{"compound": "H interstitial at the interface of coherently strained Si0.5Ge0.5 on Si(001)", "system": "0.0 Å into the Si from interface 1, bonded to 1 Ge + 1 Si at charge +1, bonded to 1 Si at charge -1", "method": "DFT-HSE06", "remark": "one site in one model; shallow levels aren't counted", "stable charge with the Fermi level at the VBM of Si0.5Ge0.5 [e]": 1, "stable charge with the Fermi level at the CBM of Si0.5Ge0.5 [e]": -1}
{"compound": "Si dangling bond bonded to two Si atoms and one Ge atom near the interface of a HfO2/SiO2 gate stack on strained Si0.5Ge0.5(001), Si0.5Ge0.5 at the in-plane lattice constant of Si", "system": "interface 4: lower (001) face of Si0.5Ge0.5 abutting SiO2, 0.6 Å into Si0.5Ge0.5", "method": "TASK", "remark": "one site in one model; shallow levels aren't counted", "stable charge with the Fermi level at the VBM of Si0.5Ge0.5 [e]": 0.00, "stable charge with the Fermi level at the CBM of Si0.5Ge0.5 [e]": -1}
{"compound": "a Ge dangling bond (backed by two Si and one Ge) near the interface of SiO2 on relaxed Si0.5Ge0.5(001)", "system": "0.5 Å into the Si0.5Ge0.5 from interface 2", "method": "HISS", "remark": "one site in one model; shallow levels aren't counted", "stable charge with the Fermi level at the VBM of Si0.5Ge0.5 [e]": 0.00, "stable charge with the Fermi level at the CBM of Si0.5Ge0.5 [e]": -1}